DFT results

SCAN+rVV10 run on Ba₂GeO₄ (#70) finished: formation enthalpy = -2.75 eV per atom
DFT-LDA run on Li₂O (#136) finished: formation enthalpy = -2.05 eV per atom [measured: Li2O (cubic, Fm-3m): formation enthalpy = -597.9 kJ/mol (298.15 K)]
DFT (r2SCAN) run on Cd₂GeSiAs₄ (#82) finished: formation enthalpy = -0.18 eV per atom
DFT (r2SCAN) run on Zr₄C₃P (#221) finished: formation enthalpy = -0.98 eV per atom
hybrid DFT (HSE06) run on Li₄NF (#166) finished: formation enthalpy = -1.20 eV per atom
r2SCAN+rVV10 run on HfPt₂S₆ (#12) finished: formation enthalpy = -0.92 eV per atom
r2SCAN+rVV10 run on TiNbMoZn (P4mm) finished: formation enthalpy = -0.16 eV per atom
SevenNet-0 (machine-learned potential) run on CuInC₄N₄ (#215) finished: formation enthalpy = 0.38 eV per atom
DFT (r2SCAN) run on BaGa₂SiSe₆ (#1) finished: formation enthalpy = -1.06 eV per atom
RPA@r2SCAN run on GaB₃N₄ (#215) finished: formation enthalpy = -0.79 eV per atom
DFT (r2SCAN) run on BaAu₂O₄ (#88) finished: formation enthalpy = -1.22 eV per atom
DFT-LDA run on Cs₂WO₂F₄ (#12) (remark: doubtful: it includes the strain energy of another functional's geometry) finished: formation enthalpy = -2.80 eV per atom
PBEsol+D3(BJ) run on ordered Mg₀.₇₅Hg₀.₂₅O (#156) finished: formation enthalpy = -2.05 eV per atom
DFT (r2SCAN) run on SrCaSn₄Se₆ (#12) finished: formation enthalpy = -1.04 eV per atom
r2SCAN+SOC run on ZrTiRu (#107) finished: formation enthalpy = -0.47 eV per atom
r2SCAN+rVV10 run on CaNiCu2 (R3m) finished: formation enthalpy = -0.03 eV per atom